WC gives Sr2AuP (R-3m) (remark: doubtful: it relaxed to a cell whose proportions differ from the given one's by over 8%) a ΔE relative to Fm$\bar{3}$m of 113.3 meV per atom. PET-OMat-S (machine-learned potential) gives IrSn2 (I4/mcm) a ΔE relative to Fm$\bar{3}$m of 73.42 meV per atom. rSCAN predicts that hexagonal Al1 Cu3 (P6$_{3}$/mmc) (remark: doubtful: it includes the strain energy of another functional's geometry) has a ΔE relative to Fm$\bar{3}$m of -15.45 meV per atom. WC predicts that Rb2O (P63/mmc) (remark: doubtful: it includes the strain energy of another functional's geometry) has a ΔE relative to Fm$\bar{3}$m of 12.49 meV per atom. DFT (LDA) predicts that anticotunnite Mg$_{2}$Ge (remark: doubtful: it includes the strain energy of another functional's geometry) has a ΔE relative to Fm$\bar{3}$m of 54.17 meV per atom. DFT (LDA) gives HfPd2Al (I4/mmm) (remark: doubtful: it includes the strain energy of another functional's geometry) a ΔE relative to Fm$\bar{3}$m of 0.11 meV per atom.